Calculated properties

amorphous InGaZnO4 of low density (5.24 g/cm³), Zn atom (bonded to 4 O; to 5 O without the defect; 2.42 Å from the defect) at an O vacancy holding two H (charge 0; as two H on metals; the missing O was bonded to 2 In and 2 Zn; nearest metals Zn at 2.1 Å, In at 2.2 Å, Zn at 2.6 Å, In at 3.2 Å and Ga at 3.4 Å) by LAK on r²SCAN geometries (remark: such values missed their lab check; a learned potential made the glass; includes a lasting rearrangement of the glass) => ⁶⁷Zn C_Q 34.9 MHz
bare Pt(111), HfCl4 adsorbed on a full inhibitor layer of trimethoxy(propyl)silane (bound by Si(nPr)(OMe)3 → SiC6H15O3* + ½ H2; 1.8 per nm²), less one molecule per cell,, 1.67 nm² cell by transition-state theory on r²SCAN+rVV10 (remark: not checked against measurements; with estimated vibrations) => activation energy for molecular desorption from the Arrhenius equation at 250 °C 2.57 eV, log10 of the frequency factor for molecular desorption in s⁻¹ at 250 °C 17.2, log10 k_des (k_des in s⁻¹) for desorption of the intact molecule at 150 °C -13.5, log10 k_des (k_des in s⁻¹) for desorption of the intact molecule at 250 °C -7.6, log10 k_des (k_des in s⁻¹) for desorption of the intact molecule at 350 °C -3.6
ordered Hf0.5Zr0.5O2 [Pc], nearest-neighbor C_O–Si_Hf pair, polar orthorhombic phase, Hf and Zr in alternate (001) planes, charge +4, at a 4-fold site of O, C1 symmetry, local vibrational mode: the 2nd highest of 5, mainly a stretch of O-C by r2SCAN => mode kinetic energy fraction on the defect C 0.66, kinetic energy distribution (KED) fraction for the more strongly contributing of 2 O atoms located 1.28 Å from the defect C 0.27, fraction of the mode's kinetic energy on an O atom 1.28 Å from the defect's C (smaller fraction of 2 such atoms) 0.05
aqueous cleavage of the Si-Si bond of SiH(OH)-SiH2 in the ring SiH(OH)(SiH2)3 (a cluster model of amorphous silicon) by OH⁻, 3 extra explicit H2O, [etchant] = 1 M, associative pathway by r²SCAN-D4/SMD//B3LYP-D4 (remark: this method missed its lab check) => ΔG of the product complex vs. separated reactants (25 °C) -147.6 kJ mol⁻¹
pristine Si(001)(2×1), band of the antisymmetric deformation of SiH3 bonded to Si (2 modes per cell) at the reacting site after the step SiH4(g) → SiH3* + H* (at the two atoms of one dimer (bare Si and bare Si)), lateral cell size 2.4 nm² by r²SCAN+rVV10 (remark: not checked against measurements; this method's intensities are noisy on Si and Ge, and weak ones by twofold or more; the product may have lower forms) => infrared band strength per cell for out-of-plane polarisation 2.7 km/mol
amorphous 2:2:1 indium-gallium-zinc oxide, O atom (neighbours Ga at 1.84 Å (which has 4 O), Ga at 1.88 Å (4 O), In at 2.14 Å (6 O)), pristine, quenched model 8 by r2SCAN (remark: not checked against measurements; a learned potential made the glass) => initial-state O 1s core-level shift (CLS) from the mean O binding energy in the defect-free film 0.72 eV
gas-phase dissociative ionization e⁻ + TiCpMe2 → TiMe2⁺ + Cp + 2 e⁻ by CCSD(T)//ωB97X-D3(BJ) (remark: not checked against measurements) => thermochemical reaction threshold ΔE(0 K) 11.16 eV
rutile phase of TiO2, (101) film strained 25% of the way to the lattice of IrO2, space group P21/c, the ideal rutile cell's axes by PBEsol on r²SCAN+rVV10 geometries (remark: not checked against measurements) => mean Born dynamical charge of titanium in the a direction 6.35 e, bb component of the Born effective charge tensor averaged over Ti sites 6.27 e, average Born effective charge of Ti along the c axis 7.64 e, mean Born dynamical charge of oxygen in the a direction -3.17 e, bb component of the Born effective charge tensor averaged over O sites -3.13 e, average Born effective charge of O along the c axis -3.82 e
Ru(Me-amd)2(CO)2 adsorbed on Ru(0001) precovered with 12.6 Si per nm², 1.59 nm² cell, Me-amd: N,N'-dimethylacetamidinate by r²SCAN+rVV10//rev-vdW-DF2 (remark: the same calculation in rev-vdW-DF2 missed its lab check on clean surfaces; the surface itself rearranges; an adsorbed state may be short-lived; the layer has a lower arrangement that the search missed; the search may have missed a lower arrangement of the layer; it binds differently on the clean surface) => adsorption energy penalty vs. the clean surface (positive = weaker binding) 3.29 eV
decomposition of chemisorbed or physisorbed SiCl2F to surface-bound SiClF and Cl on Ni/Si-terminated NiSi(111) by RPBE//rev-vdW-DF2 => activation barrier relative to the adsorbed reactant 0.37 eV
gaseous Ta(NtBu)H2, name: (tert-butylimido)dihydridotantalum by ωB97M-V//ωB97X-D3(BJ) => cation relaxation energy (E_relaxed − E_neutral geometry) -0.41 eV
amorphous In2O3, reaction In-O + H2O → In-OH + H-O of one molecule with one In-O bond, at one 2.02 Å bond picked for a low transition state, with the attacked In bonded to 6 O, and the leaving O to 3 In at angles of 98° and 138° to the bond, in the product by r²SCAN+rVV10 (remark: a learned potential made the glass; other bonds change too; the attacked bond doesn't fully break) => Bader charge on the attacked In atom 1.92 e, QTAIM charge of the leaving O atom -1.32 e, Bader charge on the O atom of the molecule -1.34 e, q_Bader(transferred H) 0.65 e
an isolated pair of neutral O and Cd atoms, lowest electronic state found, relative to the separate atoms by scalar-relativistic LDA (remark: not checked against measurements) => potential energy of interaction with the atoms 1.1 Å apart 30.96 eV, potential energy of interaction with the atoms 1.2 Å apart 17.55 eV, potential energy of interaction with the atoms 1.3 Å apart 9.139 eV, potential energy of interaction with the atoms 1.4 Å apart 3.948 eV, potential energy of interaction with the atoms 1.5 Å apart 0.843 eV, potential energy of interaction with the atoms 1.6 Å apart -0.912 eV
bare monoclinic ZrO2(-111), surface O atom (bonded to 3 Zr; 0.4 Å below the surface's top heavy atom; one of 6 alike) by r²SCAN ΔSCF on r²SCAN+rVV10 geometries (remark: its lab check passed, but had no case like this) => O 1s core-electron binding energy (CEBE) relative to vacuum after calibration to a single measured line 534.88 eV, O 1s chemical shift referenced to the substrate's own O 1s line -0.27 eV, initial-state component of the O 1s binding energy shift with respect to the substrate line -0.37 eV, relaxation contribution to the O 1s chemical shift with respect to the substrate peak 0.10 eV
amorphous 5:1:3 indium-gallium-zinc oxide, O atom (bonded to 2 In, 1 Ga and 1 Zn; 2.43 Å from the defect) at an O vacancy holding one H (charge +1; as H on metal; the missing O was bonded to 1 Ga and 2 Zn; nearest metals Ga at 1.8 Å, Zn at 2.0 Å, Zn at 2.3 Å, Zn at 2.9 Å and Zn at 3.2 Å) by r2SCAN (remark: not checked against measurements; a learned potential made the glass; without the cell's charged background, about 0.2 eV higher per unit of positive charge; with the core hole its sign may differ) => initial-state O 1s core-level shift (CLS) from the mean O binding energy in the defect-free film 0.34 eV, initial-state contribution to the O 1s binding energy shift, referenced to the same atom with no defect present 0.26 eV
clean (111) facet of Cu2O, ordered monolayer of the sulfonic acid C10H5F17O3S (R-SO3H → RSO3* + H*, R = 1H,1H,2H,2H-perfluorodecyl, H* on a surface anion), 2-molecule cell, 2.15 molecules/nm² by rev-vdW-DF2 (remark: this kind of calculation missed its lab check; such tilts were far too large; a non-stoichiometric surface may be more stable; includes a rearrangement of the surface) => average chain tilt angle with respect to the surface normal 59 degrees
amorphous 4:2:3 indium-gallium-zinc oxide, O atom (bonded to 2 Ga and 2 Zn; to 1 In, 2 Ga and 1 Zn without the defect; 2.23 Å from the defect) at interstitial H (charge -1; as a hydroxyl; nearest metals Ga at 2.3 Å, Zn at 2.5 Å, Zn at 2.5 Å, Zn at 2.5 Å and Ga at 2.6 Å) by LAK on r²SCAN geometries (remark: such values missed their lab check; a learned potential made the glass; it may ionize in a larger cell; metals trap two of the electrons, and in HSE06 such forms are almost never as stable as charge +1) => ¹⁷O NMR quadrupolar coupling parameter C_Q -2.14 MHz
pristine monoclinic HfO2(001), etch step *HfF + HF(g) → *HfF-F + H (on 1 O) (HF splitting its H-F bond; once the site has reacted with 1 HF), lateral cell area of 1.06 nm² by rev-vdW-DF2//r²SCAN+rVV10 (remark: not checked against measurements; the surface is metastable, as it has a lower form) => binding energy of the reactant on the surface before reaction (negative if bound) -0.32 eV, reaction energy with the separated reactants as the zero of energy -2.29 eV
reaction Al(CH2CHCH2)(N(CH3)2)* → Al(N(CH3)2)* + CH2CHCH2* on Al/Rh-terminated RhAl(110) by r²SCAN+rVV10//rev-vdW-DF2 (remark: the same calculation in rev-vdW-DF2 missed its lab check) => activation barrier relative to the adsorbed reactant 0.67 eV
the gas-phase reaction GeH3(NiPr2) → GeH2 + HNiPr2 by PBE0-D3(BJ) (remark: not checked against measurements) => ΔrH(298 K) 140.9 kJ mol⁻¹, reaction entropy at a temperature of 298 K and a pressure of 1 bar 164 J/(mol K)
gas-phase dissociative electron attachment e⁻ + MoOCl(NEtMe) → MoO(NEtMe) + Cl⁻ by PBE0-D3(BJ)//ωB97X-D3(BJ) (remark: not checked against measurements; a ground state's spin is unsure) => thermochemical reaction threshold ΔE(0 K) 0.89 eV
acid dissociation [Ga(C6H4O2)(H2O)4]⁺ ⇌ [Ga(C6H4O2)(OH)(H2O)3] + H⁺ in water, ligand, in any protonation state: catecholate by PBE0-D3(BJ)/SMD//B3LYP-D4 with 12 explicit outer waters (remark: the same calculation in ωB97M-V/SMD missed its lab check; the method's mean absolute error on like measurements is 2.2 log units) => pKa value at 25 °C 4.1
gaseous SnH2I2, name: dihydridodiiodotin by ωB97X-D3(BJ) => Sn Hirshfeld charge 0.36 e, charge on each hydrogen atom by Hirshfeld partitioning -0.06 e, charge on each iodine atom by Hirshfeld partitioning -0.12 e
amorphous Si3N4 with 4.3 NH2 and 4.3 NH per nm², MoF6 adsorbed on a full inhibitor layer of acetic acid (bound by AcOH + NH2* → C2H3O2* + NH3; 4.3 per nm²), 1.16 nm² cell, gas at 10 Pa by transition-state theory on rev-vdW-DF2//r²SCAN+rVV10 (remark: not checked against measurements; one patch of a glass that a learned potential made; the slab has a lower form; with estimated vibrations) => common logarithm of the fraction of sites occupied by the intact molecule at equilibrium at 400 °C, disregarding reactions -8.9
gaseous SiF2(OiPr), name: difluoro(isopropoxo)silicon by CCSD(T)//ωB97X-D3(BJ) (remark: not checked against measurements) => vertical IE 9.17 eV, adiabatic ionisation potential (AIP) 7.55 eV, vertical electron affinity (VEA) 1.17 eV, adiabatic electron affinity 2.07 eV, anion vertical detachment energy 3.01 eV
wurtzite aluminum nitride, nearest-neighbor B_Al–N_i pair, charge -1, atom: Al with 5 N at 1.85 to 2.16 Å, 2.2 Å from the defect by r2SCAN => Al Bader charge q (ground state) 2.41 e, defect-induced change in the Bader charge on aluminum 0.01 e
MoOCl adsorbed on Mo/Si-terminated tetragonal MoSi2(110) by RPBE//rev-vdW-DF2 (remark: the same calculation in rev-vdW-DF2 missed its lab check on binding energies) => harmonic-oscillator adsorption free energy at 10 Pa, 200 °C -2.60 eV, harmonic-oscillator adsorption free energy at 10 Pa, 300 °C -2.30 eV, harmonic-oscillator adsorption free energy at 10 Pa, 400 °C -2.01 eV
HCOOH adsorbed on Mo(110) with an Cl precoverage of 8.0 nm⁻², simulation cell of 1.12 nm² in the surface plane by RPBE//rev-vdW-DF2 (remark: the same calculation in rev-vdW-DF2 missed its lab check on clean surfaces) => E_ads (negative if bound) 1.00 eV, adsorption energy penalty vs. the clean surface (positive = weaker binding) 1.67 eV
ScCu2Si2 [I4/mmm], (110) top surface, current along [1-10], single crystal with fully diffuse surfaces by r²SCAN + a Boltzmann size-effect model (remark: not checked against measurements; its bulk resistivity comes from a calculation that missed its lab check) => electrical resistivity at T = 295 K for a square cross-section interconnect line with 5 nm width 35.7 micro-ohm cm, electrical resistivity at T = 295 K for a square cross-section interconnect line with 10 nm width 22.6 micro-ohm cm, electrical resistivity at T = 295 K for a square cross-section interconnect line with 20 nm width 15.8 micro-ohm cm
H-terminated Si(001)-(2×1) except at the reaction site, reaction SiH2Cl2(g) → SiH2Cl* + Cl* (dissociative adsorption; SiH2Cl goes to the Ge atom and Cl to the Si atom) at the two atoms of one dimer (bare Si and bare Ge), 2.36 nm² slab cell by transition-state theory on ωB97M-V//r²SCAN+rVV10 (remark: r2SCAN+rVV10 missed its lab check on barriers) => log10 of the reaction rate per free site in s⁻¹ from the gas at 1 Torr and 400 °C 3.2, log10 of the reaction rate per free site in s⁻¹ from the gas at 1 Torr and 600 °C 2.7, log10 of the reaction rate per free site in s⁻¹ from the gas at 1 Torr and 800 °C 2.5, log10 of the reaction rate per free site in s⁻¹ from the gas at 1 Torr and 1000 °C 2.4, log10[k(400 °C)/s⁻¹], starting from the adsorbed state 10.2, log10[k(600 °C)/s⁻¹], starting from the adsorbed state 10.6
amorphous 1:2:1 indium-gallium-zinc oxide, O atom (bonded to 2 Ga and 1 Zn; 3.67 Å from the defect) at an O vacancy holding one H (charge -1; as H on metal; the missing O was bonded to 1 In, 2 Ga and 1 Zn; nearest metals Ga at 1.8 Å, In at 2.0 Å, In at 2.2 Å, Zn at 2.5 Å and In at 3.2 Å) by LAK on r²SCAN geometries (remark: such values missed their lab check; a learned potential made the glass; the structure isn't a minimum in HSE06; metals trap two of the electrons, and in HSE06 such forms are almost never as stable as charge +1) => ¹⁷O NMR quadrupolar coupling parameter C_Q 4.44 MHz
4H-silicon carbide [P63mc], point defect Au_Si, polytype 4H, Si h-site, defect charge -1, spin 2S = 2, no carrier-phonon scattering, N_def = 1×10²⁰ cm⁻³ by HSE06 (partly with r²SCAN force constants) + T-matrix and Boltzmann transport (remark: the same calculation in r2SCAN missed its lab check on dopants that give free carriers; leaves out scattering by the defect's spin or reorientation; from a small supercell, whose images affect the defect strongly; the force constants are rough) => average phonon-defect scattering rate at 2 THz due to the mass difference only 4.3 ns⁻¹, average phonon-defect scattering rate at 3 THz due to the mass difference only 56 ns⁻¹, average phonon-defect scattering rate at 4 THz due to the mass difference only 770 ns⁻¹, average phonon-defect scattering rate at 6 THz due to the mass difference only 130 ns⁻¹, average phonon-defect scattering rate at 8 THz due to the mass difference only 63 ns⁻¹, average phonon-defect scattering rate at 12 THz due to the mass difference only 69 ns⁻¹